DFT results

* CaZrNi₁₀ [Pmmm, No. 47]: r²SCAN average Bader volume of Ca 12.2 Å^3, average Bader volume of Zr 13.5 Å^3, average Bader volume of Ni 12.9 Å^3
* Cd₂OSe [Cmc2₁, No. 36]: r²SCAN average Bader volume of Cd 18.5 Å^3, average Bader volume of O 14.7 Å^3, average Bader volume of Se 29.6 Å^3
* Sr₇Y₆SeF₃₀ [R3̄, No. 148]: r²SCAN average Bader volume of Sr 15.9 Å^3, average Bader volume of Y 11.6 Å^3, average Bader volume of Se 26.1 Å^3, average Bader volume of F 12.9 Å^3
* Sn [I4/m, No. 87]: r²SCAN average Bader volume of Sn 28.0 Å^3
* helvite (Be₃Mn₄Si₃O₁₂S): r2SCAN+U average Bader volume of Be 1.4 Å^3, average Bader volume of Mn 12.8 Å^3, average Bader volume of Si 2.8 Å^3, average Bader volume of O 15.6 Å^3, average Bader volume of S 34.4 Å^3
* Ba₂Zn₃F₁₀ [C2/m, No. 12]: r²SCAN average Bader volume of Ba 22.9 Å^3, average Bader volume of Zn 8.5 Å^3, average Bader volume of F 13.3 Å^3
* TaNb₅Mo₆ [Immm, No. 71]: r²SCAN average Bader volume of Ta 15.9 Å^3, average Bader volume of Nb 15.0 Å^3, average Bader volume of Mo 18.2 Å^3
* Tl₃MnSc₃S₈ [R3̄m, No. 166]: r²SCAN average Bader volume of Tl 29.3 Å^3, average Bader volume of Mn 9.6 Å^3, average Bader volume of Sc 10.1 Å^3, average Bader volume of S 27.7 Å^3
* Y₅PdAu₄ [P4/mmm, No. 123]: r²SCAN average Bader volume of Y 15.6 Å^3, average Bader volume of Pd 28.1 Å^3, average Bader volume of Au 30.3 Å^3
* K₃Li₂PtF₉ [P3̄m1, No. 164]: r²SCAN average Bader volume of K 18.2 Å^3, average Bader volume of Li 3.1 Å^3, average Bader volume of Pt 11.9 Å^3, average Bader volume of F 14.6 Å^3
* Mg₈PdZn₃ [P2, No. 3]: r²SCAN average Bader volume of Mg 9.4 Å^3, average Bader volume of Pd 43.7 Å^3, average Bader volume of Zn 36.9 Å^3
* Sr₄ZnIn₃ [P4/mmm, No. 123]: r²SCAN average Bader volume of Sr 22.0 Å^3, average Bader volume of Zn 38.2 Å^3, average Bader volume of In 44.6 Å^3